With ωB97M-V/SMD//B3LYP-D4, we obtain for the oxidative reaction of CH3C(O)OOH with the Si–Si linkage of the silicon model cluster Si(OH)F2–SiH3 in aqueous medium (3 further explicit waters, etchant at 1 mol/L, multistep oxidation) (remark: this method missed its lab check) a reactant complex (RC) electronic energy relative to infinitely separated reactants of -37.7 kJ mol⁻¹, an electronic energy of TS1 (Si–O bond formation and H transfer) relative to the separated reactants of -15.2 kJ mol⁻¹, an electronic energy of the intermediate adduct with respect to the isolated reactants of -31.4 kJ mol⁻¹, an electronic energy of the second transition state relative to the separated reactants (Si-O forms, Si-Si breaks and O-O breaks) of -5.7 kJ/mol and a ΔEel(separated reactants → product complex) of -596.4 kJ mol⁻¹.

Calculations on the aqueous cleavage of the Si-N bond of Si(OH)3-NH2 (a cluster model of silicon nitride) by water (helped by NH4⁺) (3 further explicit waters, etchant at 1 mol/L, associative path) with ωB97M-V/SMD//B3LYP-D4 (remark: this method missed its lab check) yield a reactant complex (RC) electronic energy relative to infinitely separated reactants of -51.0 kJ mol⁻¹, an electronic energy of TS1 (Si–O bond formation and H transfer) relative to the separated reactants of -26.2 kJ mol⁻¹, an electronic energy of the first intermediate (adduct) relative to the separated reactants of -44.7 kJ mol⁻¹, an electronic energy of the transition state involving 2 hydrogen transfers (TS2) referenced to the infinitely separated reactants of -32.2 kJ mol⁻¹, an INT2 (adduct) electronic energy relative to infinitely separated reactants of -85.9 kJ mol⁻¹ and an electronic energy of the third saddle point (Si-N breaking) relative to the separated-reactant limit of -62.4 kJ mol⁻¹.

With ωB97M-V/SMD//B3LYP-D4, we obtain for the cleavage of the Ge–O bond by HCl in water for the Ge(OH)2F-OSiH3 cluster model of oxidized SiGe (3 further explicit waters, etchant at 1 mol/L, its parts already together, associative path) (remark: this method missed its lab check) a reactant complex (RC) electronic energy relative to infinitely separated reactants of -45.5 kJ mol⁻¹, an electronic energy of transition state 1 (germanium–chlorine bond formation) referenced to the infinitely separated reactants of -45.2 kJ mol⁻¹, an electronic energy of the first intermediate (adduct) relative to the separated reactants of -65.6 kJ mol⁻¹, a ΔE_elec of the H-transfer transition state TS2 vs. separated reactants of -40.5 kJ mol⁻¹, an INT2 (adduct) electronic energy relative to infinitely separated reactants of -43.8 kJ mol⁻¹ and an electronic energy of the third saddle point (Ge-O breaking) relative to the separated-reactant limit of -37.4 kJ mol⁻¹.

Calculations on the aqueous cleavage of the Ti-O bond of Ti(OH)3-OSi(OH)3 (a cluster model of a silicate of Ti) by acid hydrolysis with H3O⁺ (3 further explicit waters, etchant at 1 mol/L, hydrolysis) with ωB97M-V/SMD//B3LYP-D4 (remark: this method missed its lab check; includes the metal's uptake of water; the metal may hold too few waters; forms with a further bridge, which can be much lower, were left out) yield a reactant complex (RC) electronic energy relative to infinitely separated reactants of -87.9 kJ mol⁻¹, a ΔE_elec(TS, Ti–O cleavage) vs. separated reactants of -50.6 kJ mol⁻¹ and a ΔEel(separated reactants → product complex) of -60.4 kJ mol⁻¹.

With ωB97M-V/SMD//B3LYP-D4, we obtain for the aqueous cleavage of the Hf-N bond of Hf(NH2)3-NHHf(NH2)3 (a cluster model of a nitrogen-rich nitride of Hf) by H3PO4 (3 further explicit waters, etchant at 1 mol/L, a path on which the metal first binds the new group) (remark: this method missed its lab check; includes the metal's uptake of water; the metal may hold too few waters; forms with a further bridge, which can be much lower, were left out) a reactant complex (RC) electronic energy relative to infinitely separated reactants of -574.1 kJ mol⁻¹, an electronic energy of transition state 1 (hafnium–oxygen bond formation) referenced to the infinitely separated reactants of -572.3 kJ mol⁻¹, an electronic energy of the 1st intermediate (target bond intact, non-water ligand added to the metal) minus the sum of the electronic energies of the isolated reactants of -685.7 kJ mol⁻¹, a ΔE_elec of the H-transfer transition state TS2 vs. separated reactants of -638.6 kJ mol⁻¹, a ΔE_elec (separated reactants → Int2, bond intact, new metal-bound group other than H2O) of -690.9 kJ mol⁻¹ and an electronic energy at the third saddle point (forming Hf···O bond) with the separated reactants taken as zero of -673.7 kJ mol⁻¹.

Calculations on the Ta–N hydrolysis step in wet etching of surface-oxidized tantalum nitride by pure water (TaO(OH)2-NHTaO(OH)2 cluster) (3 further explicit waters, in pure water, hydrolysis) with ωB97M-V/SMD//B3LYP-D4 (remark: this method missed its lab check; includes the metal's uptake of water; the metal may hold too few waters; forms with a further bridge, which can be much lower, were left out) yield a reactant complex (RC) electronic energy relative to infinitely separated reactants of -179.8 kJ mol⁻¹, a ΔE_elec(TS, Ta–N cleavage) vs. separated reactants of -129.9 kJ mol⁻¹ and a ΔEel(separated reactants → product complex) of -200.1 kJ mol⁻¹.

Calculations on the aqueous cleavage of the B-N bond of B(NH2)(OH)-NHB(NH2)2 (a cluster model of boron nitride) by OH⁻ (3 further explicit waters, etchant at 1 mol/L, associative path) with ωB97M-V/SMD//B3LYP-D4 (remark: this method missed its lab check) yield a reactant complex (RC) electronic energy relative to infinitely separated reactants of -48.2 kJ mol⁻¹, an electronic energy of transition state 1 (boron–oxygen bond formation) referenced to the infinitely separated reactants of 6.8 kJ mol⁻¹, an electronic energy of the first intermediate (adduct) relative to the separated reactants of -37.3 kJ mol⁻¹, a ΔE_elec of the H-transfer transition state TS2 vs. separated reactants of -12.1 kJ mol⁻¹, an INT2 (adduct) electronic energy relative to infinitely separated reactants of -27.7 kJ mol⁻¹ and an electronic energy of the third saddle point (B-N breaking) relative to the separated-reactant limit of -13.1 kJ mol⁻¹.

With ωB97M-V/SMD//B3LYP-D4, we obtain for the aqueous cleavage of the Si-O bond of Si(OSiH3)2F-OSiH3 (a cluster model of SiO2) by water (helped by HF) (3 further explicit waters, etchant at 1 mol/L, associative path) (remark: this method missed its lab check) a reactant complex (RC) electronic energy relative to infinitely separated reactants of -37.5 kJ mol⁻¹, an electronic energy of transition state 1 (silicon–oxygen bond formation) referenced to the infinitely separated reactants of -18.8 kJ mol⁻¹, an electronic energy of the intermediate adduct with respect to the isolated reactants of -30.2 kJ mol⁻¹, a ΔEel(TS2, Si–O cleavage + 3 H transfers) vs. separated reactants of 2.5 kJ mol⁻¹ and a ΔEel(separated reactants → product complex) of -28.4 kJ mol⁻¹.

Calculations on the H2PO4⁻-induced splitting of the Si–N bond of the water-solvated silicon nitride cluster Si(NHSiH3)2(OH)-NHSiH3 (3 further explicit waters, etchant at 1 mol/L, associative path) with ωB97M-V/SMD//B3LYP-D4 (remark: this method missed its lab check) yield a reactant complex (RC) electronic energy relative to infinitely separated reactants of -48.1 kJ mol⁻¹, an electronic energy of TS1 (Si–O bond formation and H transfer) relative to the separated reactants of -10.4 kJ mol⁻¹, an electronic energy of the first intermediate (adduct) relative to the separated reactants of -49.8 kJ mol⁻¹, an INT2 (adduct) electronic energy relative to infinitely separated reactants of -60.7 kJ mol⁻¹, an Eel(TS2, Si–N cleavage) − Eel(separated reactants) of -50.4 kJ mol⁻¹ and a ΔEel(separated reactants → product complex) of -91.2 kJ mol⁻¹.

Calculations on the aqueous cleavage of the P-F bond of [PH(O)2-F]⁻ by OH⁻ (3 further explicit waters, etchant at 1 mol/L, direct path with no adduct) with ωB97M-V/SMD//B3LYP-D4 (remark: this method missed its lab check; continuum solvation is poor at so high a charge) yield a reactant complex (RC) electronic energy relative to infinitely separated reactants of -34.1 kJ mol⁻¹, an electronic energy of the transition state relative to the separated reactants (P-O forms and P-F breaks) of 20.7 kJ/mol and a ΔEel(separated reactants → product complex) of -108.6 kJ mol⁻¹.

With ωB97M-V/SMD//B3LYP-D4, we obtain for the aqueous reaction of HBr with Ti(OH)3-NHTi(OH)3 (a model cluster for the oxidised surface of titanium nitride) that breaks the Ti–N bond (3 further explicit waters, etchant at 1 mol/L, its parts already together, a path on which the metal first binds the new group) (remark: this method missed its lab check; includes the metal's uptake of water; the metal may hold too few waters; forms with a further bridge, which can be much lower, were left out) a reactant complex (RC) electronic energy relative to infinitely separated reactants of -126.5 kJ mol⁻¹, a ΔE_elec (separated reactants → INT, bond intact, new metal-bound group other than H2O) of -112.0 kJ mol⁻¹, an Eel(TS2, Ti–N cleavage) − Eel(separated reactants) of -83.4 kJ mol⁻¹ and a ΔEel(separated reactants → product complex) of -145.3 kJ mol⁻¹.

Calculations on the borosilicate glass (BSG) wet-etch step in which aqueous OH⁻ cleaves the B–O bond of the model cluster [B(OH)F2-OSiH3]⁻ (3 further explicit waters, etchant at 1 mol/L, dissociative path) with ωB97M-V/SMD//B3LYP-D4 (remark: this method missed its lab check; continuum solvation is poor at so high a charge) yield a reactant complex (RC) electronic energy relative to infinitely separated reactants of -37.4 kJ mol⁻¹, an electronic energy of the first transition state relative to the separated reactants (B-O breaks) of 25.4 kJ/mol, an electronic energy of the intermediate relative to the separated reactants (with the bond broken and nothing in its place) of 9.8 kJ/mol, an electronic energy of the second transition state relative to the separated reactants (B-O forms and H transfer) of 23.5 kJ/mol and a ΔEel(separated reactants → product complex) of -65.5 kJ mol⁻¹.